First-principles data

| formula | space group | case | theory | remark | result |
|---|---|---|---|---|---|
| GaN | #186 | In replacing Ga at a screw-type threading dislocation with a c-type Burgers vector, Burgers vector [0001], line along [0001], lowest core structure found, one defect per 10.4 Å of line | HSE06 on r2SCAN geometries | the same calculation in r2SCAN missed its lab check in Si | binding energy to the dislocation (positive if they attract, charge 0) 0.65 eV |
| interstitial O in a non-crystalline In-Ga-Zn mixed oxide (In:Ga:Zn = 1:3:2 by moles of metal) | - | at a site where it rests at charge 0 as a peroxide ion, with O bonded to Zn at 2.06 Å, In at 2.16 Å, Zn at 2.17 Å, and O bonded to Zn at 1.94 Å, Zn at 1.99 Å | DFT-HSE06 | a learned potential made the glass; not checked against measurements, and a related check on crystals missed; one site in one model | transition level above valence band (0/-2) 1.49 eV |
| P at the Cu Σ3 (111)[1-10] symmetric tilt GB (fcc) | - | one solute atom per 0.66 nm² | DFT-r2SCAN | this method missed its lab check | segregation energy from a substitutional site in bulk Cu (negative if bound) (most stable site) -0.03 eV |
| Mo(O)HCl + O⁻ channel of DEA to gaseous MoO2HCl | - | - | ωB97M-V//ωB97X-D3(BJ) | not checked against measurements; unsure, as CCSD(T) disagrees | thermochemical threshold energy at 0 K 4.56 eV |
| clean Ru(0001) | - | Cl atom (bonded to 3 Ru of the surface) of reacted SiMe3Cl (split into C3H9Si (on Ru) and Cl (on Ru)), coverage 0.99 per nm² | r2SCAN on r2SCAN+rVV10 geometries | other products may be lower | Bader charge of Cl (ground state) -0.50 e; Bader charge of Cl (with the core hole, counting its charge) -0.04 e; adsorbate's gain of Bader electrons with the core hole (which overstates the charge transfer) 0.61 |
| freestanding (100)-oriented monoclinic Hf0.5Zr0.5O2 (P21/c) thin film with a thickness of 6 cation layers | - | Hf and Zr in alternate planes, with 1 H2O taken up on each face per 27 Å² cell | HSE06 on r2SCAN+rVV10 geometries | not checked against measurements; sensitive to the arrangement of H | magnitude of the difference between its faces' vacuum levels 0.01 eV; change in ionisation energy from the bare film (from the bulk band edge, mean of both faces) -0.89 eV |
| bixbyite In2O3 | #206 | hydrogen-vacancy pair (H_i–V_O), net spin 1 μB at charge +2 and 0 μB at charge +1, in a metastable form at charge +2 | HISS | one charge is never the lowest (negative U); the pair isn't bound at some charges | mass-weighted displacement ΔQ between the charge states (+2/+1) 4.56 amu^½ Å; largest displacement of an atom between the charge states (+2/+1) 1.71 Å |
| amorphous In-Zn oxide (In:Zn = 5:1) | - | In atom (with a share of the trapped electrons; neighbours O at 2.13, 2.25, 2.26 and 2.40 Å; nearest metal In at 2.89 Å; 1.94 Å from the defect) at an O vacancy holding one H (charge -1; as H on metal; the missing O was bonded to 3 In; nearest metals In at 1.9 Å, In at 2.0 Å, In at 2.4 Å, In at 2.7 Å and Zn at 4.0 Å) | LAK ΔSCF on r2SCAN geometries | not checked against measurements; a learned potential made the glass; the structure isn't a minimum in HSE06; it may ionize in a larger cell; metals trap two of the electrons, and in HSE06 such forms are almost never as stable as charge +1; without the cell's charged background, about 0.2 eV higher per unit of positive charge | core-level In 3d binding-energy shift (relative to its element's mean in the defect-free film) -0.41 eV |
| amorphous 1:3:6 indium-gallium-zinc oxide | - | Zn atom (bonded to 4 O; 3.96 Å from the defect) at an O vacancy (charge 0; the missing O was bonded to 1 Ga and 2 Zn; nearest metals Ga at 1.5 Å, Zn at 1.6 Å, Zn at 2.6 Å, Ga at 2.9 Å and Zn at 3.7 Å) | DFT-r2SCAN | such values missed their lab check; a learned potential made the glass; includes a lasting rearrangement of the glass | quadrupole coupling C_Q of ⁶⁷Zn -12.8 MHz; field-gradient asymmetry η 0.60 |
| gas-phase formation of Ga(C2H5)F2 and Al(C2H5)2F from GaF3 and Al(C2H5)3 via ligand exchange | - | - | ωB97X-D3(BJ) | - | reaction entropy at 298 K and 1 bar 27.4 J/(mol K); zero-point contribution to the reaction enthalpy 3.9 kJ/mol |
| normal Hf-O bond near the interface of a-HfO2 on a-InGaZnO4 | - | 2.4 Å into the amorphous HfO2 from interface 1, total charge 0, reaction: among the atoms of Hf-O + H2, a step that breaks O-H, Hf-H, Hf-O, Hf-H, Hf-O, Hf-O, Hf-O and Hf-O and forms Zn-O, O-Hf, O-H, Hf-O, Hf-O, Hf-O and O-H | DFT-HSE06 | one path at one site in one model; an end point may not be fully relaxed; not checked against measurements | energy of the initial state relative to the neutral site alone and H2 in the gas 1.25 eV |
| amorphous InGaZnO4 cooled from the melt at 3 K/ps | - | O atom (neighbours Ga at 1.96 Å (which has 4 O), Ga at 1.96 Å (4 O), Zn at 2.13 Å (5 O), In at 2.30 Å (6 O); 2.68 Å from the defect) at an O vacancy (charge +1; the missing O was bonded to 1 In, 1 Ga and 2 Zn; nearest metals In at 1.7 Å, Ga at 2.0 Å, Zn at 2.3 Å, Zn at 2.6 Å and Ga at 3.5 Å) | DFT-r2SCAN | a learned potential made the glass; this form is never the stable one in HSE06 | net s spin on the atom (in its PAW sphere) 0.004 electrons; net p spin on the atom (in its PAW sphere) 0.040 electrons |
| beta-Si3N4 | - | silicon-boron pair (SiN–BSi), charge +2, on the N site with 3 Si at 1.73 Å, atom: Si with 2 N at 1.88 to 2.02 Å, 2 Si at 2.22 to 2.32 Å and 1 B at 2.35 Å, part of the defect | PBEsol ΔSCF on r2SCAN geometries | such values missed their lab check; the frozen core may make Si's shifts 10 to 20% too large | core-level Si 2p binding-energy shift (relative to the perfect crystal) 0.26 eV |
| C2H4 adsorbed on Al-terminated θ-CuAl2(001) | - | - | RPBE//rev-vdW-DF2 | the same calculation in rev-vdW-DF2 missed its lab check on binding energies | harmonic free energy of adsorption at 10 Pa (200 °C) 0.53 eV; harmonic free energy of adsorption at 10 Pa (300 °C) 0.78 eV; harmonic free energy of adsorption at 10 Pa (400 °C) 1.03 eV |
| interstitial oxygen impurity at the (111) twin plane of NiSi (MnP prototype) | - | 0.88 solute atoms per nm² | LAK + Landauer transport | the same calculation in r2SCAN missed its lab check on pure metals' clean boundaries; may not be converged | specific resistance added to the clean boundary's 0.020 fΩ m²; specific resistance 1.65 fΩ m²; mean electron reflection probability 50.0 %; Landauer conductance per area 0.3035 ×10¹⁵ S/m² |
| α-cristobalite SiO2(101) with 4.9 Q³ silanols/nm² | - | C atom (in C7H11HfO2; bonded to 3 H and O) of the adsorbed product of the step O-Hf(MeCp)2(OMe)* + H2O → O-Hf(MeCp)(OH)(OMe)* + MeCpH (earlier: Hf(MeCp)2Me(OMe) binds at O-H and loses Me as CH4), coverage 0.61 per nm² | r2SCAN ΔSCF on r2SCAN+rVV10 geometries | not checked against measurements; the product may have lower forms | core-level C 1s binding-energy shift (relative to C bonded to 3 H and O in gaseous Hf(MeCp)2Me(OMe)) 0.28 eV; initial-state part of the C 1s shift (relative to C bonded to 3 H and O in gaseous Hf(MeCp)2Me(OMe)) 0.72 eV; final-state (screening) part of the C 1s shift (relative to C bonded to 3 H and O in gaseous Hf(MeCp)2Me(OMe)) -0.44 eV |
| HCHO on the Si(100)-(2×1):H surface, one H on every dimer atom | - | coverage 0.85 per nm², intact | r2SCAN+rVV10 | at best metastable, as a reacted form is lower in r2SCAN+rVV10 | deformation energy of the surface 0.01 eV; deformation energy of the adsorbate 0.01 eV; interaction energy of the deformed adsorbate and surface -0.27 eV; nonlocal dispersion term of the adsorption energy -0.14 eV; zero-point energy change on adsorption 0.04 eV; highest harmonic wavenumber of the adsorbate 2936 cm-1 |
| the aqueous oxidation of the Si-H bond of SiH(GeH3)F-H (a cluster model of SiGe) by HO2⁻ | - | 3 further explicit waters, etchant at 1 mol/L, multistep oxidation | DLPNO-CCSD(T)/CBS//B3LYP-D4 plus ωB97M-V/SMD solvation | this method missed its lab check; the change with temperature is unreliable | log10 of the Eyring rate per bond in s⁻¹ (80 °C, 1 mol/L of etchant) 4.9 |
| single Si vacancy at the Si-terminated IrSi(011) surface (MnP type) | - | ideal cut, lowest-energy termination | r2SCAN + transition-state theory with r2SCAN vibrations | this method missed its lab check on pure metals' adatoms; the perfect crystal would probably distort at 0 K; a lower path may exist; the crystal distorts easily, so it may depend on the cell | log10 of the defect's own diffusion coefficient in cm²/s at 300 °C (along [100]) -23.6 |
| gaseous LuOCl | - | name: chlorooxolutetium | B2GP-PLYP-D3(BJ)//ωB97X-D3(BJ) | not checked against measurements | vertical ionization energy 9.36 eV; adiabatic ionization energy 8.83 eV; vertical electron affinity 1.56 eV; adiabatic electron affinity 1.70 eV; anion vertical detachment energy 1.72 eV |
| O interstitial in an amorphous In-Ga mixed oxide (In:Ga = 3:1 by moles of metal) | - | at a site where it rests at charge 0 as a peroxide ion, with O bonded to Ga at 2.04 Å, In at 2.14 Å, and O bonded to In at 2.16 Å, In at 2.32 Å, In at 2.40 Å | HISS | a learned potential made the glass; not checked against measurements, and a related check on crystals missed; a single hole may be bound too weakly; one site in one model | transition level below conduction band (0/-1) 0.33 eV; transition level below conduction band (-1/-2) 1.46 eV; transition level above valence band (0/-1) 2.90 eV; transition level above valence band (-1/-2) 1.76 eV |
| the gas-phase dissociative ionization e⁻ + Ru(EtCp)2 → Ru(EtCp) + EtCp⁺ + 2 e⁻ | - | - | ωB97M-V//ωB97X-D3(BJ) | not checked against measurements; a ground state's spin is unsure | thermochemical threshold energy at 0 K 13.83 eV |
| electron-induced heterolytic cleavage CrBr4 → CrBr3⁺ + Br⁻ in the gas phase | - | - | CCSD(T)//ωB97X-D3(BJ) | not checked against measurements; some of this molecule's thresholds have a large triples correction; a ground state's spin is unsure | thermochemical threshold energy at 0 K 8.38 eV |
| threefold-coordinated Ga atom with one dangling bond and three N neighbours, near the interface between Si3N4 and GaN(1-100) | - | 0.7 Å into the GaN from interface 1, total charge 0, reaction: Ga• + H2 → Ga-H + H | HISS | one path at one site in one model; the end was held apart, and is no minimum; not checked against measurements | energy of the final state relative to the neutral dangling bond alone and H2 in the gas 1.58 eV |
| structurally amorphous Ti20Si80 | - | melt-quenched | LDA on PBEsol geometries | a learned potential made the glass | density of states at the Fermi level 0.44 states/(eV atom) |
| amorphous 2:2:1 indium-gallium-zinc oxide | - | O atom (bonded to 3 In; 2.58 Å from the defect) at interstitial H (charge -1; as H on metal; nearest metals Zn at 1.9 Å, In at 1.9 Å, In at 2.1 Å, In at 3.2 Å and In at 3.3 Å) | DFT-r2SCAN | such values missed their lab check; a learned potential made the glass; usually not the lowest form at this charge | quadrupole coupling C_Q of ¹⁷O 2.76 MHz; field-gradient asymmetry η 0.80 |
| van der Waals stack of two oppositely oriented PtS2 monolayers in the AbC AcB arrangement | - | at +2% biaxial strain, sites lettered from the bottom, anions in capitals | HSE06 on r2SCAN+rVV10 geometries | not checked against measurements | calculated band gap 1.78 eV |
| NiI2(ads) → NiI(ads) + I(ads) on the Ni(111) surface | - | - | r2SCAN+rVV10//rev-vdW-DF2 | the same calculation in rev-vdW-DF2 missed its lab check; the saddle has no imaginary mode on a rigid slab | activation barrier from the adsorbed reactant 0.33 eV |
| the gas-phase ion-pair formation e⁻ + TiCl3(NSi2H6) → TiCl3⁻ + NSi2H6⁺ (rearranged) + e⁻ | - | - | r2SCAN-D4//ωB97X-D3(BJ) | not checked against measurements | thermochemical threshold energy at 0 K 8.00 eV |
| clean W(110) | - | surface W atom (bonded to H and 10 W, and to Si of the adsorbate; level with the adsorbate-free surface's top heavy atom) beside reacted SiH2I2 (split into SiH2 (on W) and 2 × I (on W)), coverage 0.88 per nm² | r2SCAN on r2SCAN+rVV10 geometries | other products may be lower | Bader charge of W (ground state) 0.11 e; Bader charge of W (with the core hole, counting its charge) -0.54 e |
| gas-phase electron-impact dissociative ionization Fe(CO)4 + e⁻ → CO⁺ + Fe(CO)3 + 2e⁻ | - | - | CCSD(T)//ωB97X-D3(BJ) | not checked against measurements; a ground state's spin is unsure; spin-contaminated | thermochemical threshold energy at 0 K 15.60 eV |
| the aqueous cleavage of the Si-Si bond of SiH2-SiH2 in the ring SiH2(SiH2)4 (a cluster model of amorphous silicon) by F⁻ | - | 3 further explicit waters, etchant at 1 mol/L, associative path | ωB97M-V/C-PCM//B3LYP-D4 | this method missed its lab check; the change with temperature is unreliable | log10 of the Eyring rate per bond in s⁻¹ (80 °C, 1 mol/L of etchant) -0.1 |